| compound | space group | case | theory | remark | result | measured |
|---|---|---|---|---|---|---|
| AlGa2P2As | P3m1 | neutral Ga self-interstitial, supercell size: 24 atoms | DFT (r2SCAN) | - | calculated widest gap near the Fermi level 0.688 eV; calculated gap between filled and empty levels 0.000 eV | - |
| PtHfSe2Te2 | P3m1 | Bi-on-Te substitution (next to 3 Pt), on 1 of 8 sublattice sites | rev-vdW-DF2 | - | density of states within about 0.4 eV of the Fermi level 0.340 states/eV per atom | - |
| ZnMg2O3 | Immm | - | MACE-MPA-0 (machine-learned potential) | - | volume 9.8 Å³/atom | - |
| ordered MgS0.5Se0.25Te0.25(11-20) | P3m1 | 4.2 Å slab | hybrid DFT (HSE06) | - | calculated band gap 3.95 eV | - |
| MoTiSi4 | F222 | - | PET-OMat-S (machine-learned potential) | - | volume 13.8 Å³/atom | - |
| NbZrBa2O6 | Fm-3m | Sb-on-Nb substitution, on 1 of 4 sublattice sites | DFT (LDA) | - | density of states within about 0.4 eV of the Fermi level 0.147 states/eV per atom | - |
| ordered Sn0.5Ge0.5SSe | - | sheet | rev-vdW-DF2 | doubtful | electron affinity 5.86 eV | - |
| ordered Sn0.2Ge0.8S0.2Te0.8(11-20) | R3m | 8.4 Å slab | DFT (r2SCAN) | - | electron affinity 3.98 eV | - |
| ordered Mg0.75Cd0.25O | P3m1 | - | SevenNet-0 (machine-learned potential) | - | shear modulus (Hill average) 34.22 GPa; Young's modulus (Hill average) 92.39 GPa; highest zone-centre vibration of the computed cell 575.9 cm⁻¹; Poisson's ratio (Hill average) 0.350; longitudinal speed of sound in a polycrystal 6.191 km/s; transverse speed of sound in a polycrystal 2.974 km/s | - |
| 2H-aluminum nitride(10-10) | - | 13.5 Å slab | DFT-PBE | - | electron affinity 2.86 eV | AlN (wurtzite, P63mc): electron affinity = 1.9 eV (298 K) |
| TaNb5C2N4 | P1 | neutral Nb vacancy (site 5 of 5), 24-atom cell | DFT-PBEsol | - | mean outward shift of the defect site's first shell of neighbours 0.069 Å; largest shift of a host atom 0.120 Å | - |
| TlAuI4 | P21/c | sheet, 1L | rev-vdW-DF2 | - | formation energy -0.44 eV/atom | - |
| A15 BiNb3 | - | - | DFT (r2SCAN) | - | volume 19.2 Å³/atom | - |
| ordered Mg0.5Cd0.5PbO2 | I4mm | - | rVV10 | doubtful: the gap is so narrow that the bands may be inverted | hole mass (harmonic mean over directions) 1.133 m_e | - |
| Ti3SrBa2O9 | Pm | N-on-O substitution (site 1 of 9), 11.1% N doping | hybrid DFT (HSE06) | doubtful | calculated widest gap near the Fermi level 0.489 eV | - |
| GeSi3C3Sn | Pmm2 | - | MACE-MPA-0 (machine-learned potential) | - | volume 14.2 Å³/atom | - |
| Ni2FeMn(110) | P4/mmm | 7.4 Å slab | DFT-PBEsol | doubtful: it includes the strain energy of another functional's geometry | surface energy 2.69 J/m2 | - |
| ordered In0.5Al0.5GaO3 | R3 | - | MACE-MPA-0+D3(BJ) (machine-learned potential) | - | volume 10.2 Å³/atom | - |
| ordered Ga0.2Al0.8P0.8As0.2 | R3m | - | AM05 | doubtful: it includes the strain energy of another functional's geometry | formation energy -0.48 eV/atom | - |
| Al3Ga2InP6 | Cm | Si-on-Ga substitution (site 2 of 2), on 1 of 6 sublattice sites | SevenNet-l3i5+D3(BJ) (machine-learned potential) | - | substitution energy 0.23 eV | - |
| ordered Mg0.5Zn0.5SnO3 | R3 | - | DFT-PBE | doubtful | hole mass (harmonic mean over directions) 2.270 m_e | - |
| GaLi4Ni5 | P4/m | - | DFT-PBE | doubtful | density of states within about 0.2 eV of the Fermi level 0.513 states/eV per atom | - |
| paralaurionite (HPbOCl) | - | sheet, thickness of 2 layers | PBE0@PBE | - | electron affinity 2.42 eV | - |
| RbNbO3 | P4mm | neutral Rb interstitial, 30-atom cell, from the pure elements | RPBE | doubtful: it includes the strain energy of another functional's geometry | formation energy 3.27 eV | - |
| YOH | P4/nmm | - | r2SCAN+rVV10 | doubtful: it includes the strain energy of another functional's geometry | formation energy -2.57 eV/atom | - |
| L21 Ni2MnSb(110) | - | 6.3 Å slab | DFT (LDA) | - | magnetic moment 1.10 μB/atom | - |
| beta-Ga2Se3 | Cc | neutral Se vacancy (site 1 of 3), 30-atom cell, Se-rich | DFT (r2SCAN) | - | formation energy 2.74 eV | - |
| ordered Hf0.5Zr0.5VS4 | - | sheet | DFT-PBE | - | density of states within about 0.4 eV of the Fermi level 0.442 states/eV per atom; spin polarisation near the Fermi level 83.72 %; largest spin moment on one atom 1.029 μB; energy of mixing from HfVS4 and ZrVS4 as such sheets 0.172 meV/atom | - |
| trigonal barium disilicide(11-20) | P-3m1 | 6.1 Å slab | DFT-PBEsol | - | density of states within about 0.2 eV of the Fermi level 0.528 states/eV per atom | - |
| 4H-gallium(II) selenide | - | sheet, 1L | HSE06@PBE | - | ionization potential 6.28 eV | GaSe (phase not stated): ionisation energy = 5.4 eV |
| TlNi2Se2(101) | I4/mmm | 3.7 Å slab | DFT (r2SCAN) | - | density of states within about 0.2 eV of the Fermi level 0.702 states/eV per atom | - |
| ordered In0.5Ga0.5N | P-4m2 | neutral In-site vacancy, supercell size: 32 atoms | DFT-PBE | - | net spin moment of the cell 3.001 μB; largest spin moment on one atom 0.430 μB | - |